## NaBiV2O8 (C2/m, no. 12), element: O
r2SCAN+U results
energy of a vacancy of O in a face: 0.67 eV